First-principles data

Compound	Case	Theory	Remark	Stable charge across the gap of amorphous InGaZnO4 [e]
interstitial B near the interface of amorphous SiO2 on amorphous InGaZnO4	0.6 Å into the amorphous SiO2 from interface 2, bonded to 3 O at charge +3, bonded to 3 O at charge +1	HSE06	one site in one model; shallow levels aren't counted; includes a wider rearrangement of the stack; the defect moves or rebonds away from this site	3